DFT results

HSE06 hybrid DFT run on Ta-Rh compound TaRh₃ (P6₃/mmc) finished: electronic density of states near the Fermi level (within about 0.4 eV) = 0.384 states/eV per atom